Calculated properties

Ti₆Ta₂Nb (#72) / r²SCAN / volume 17.7 Å³ per atom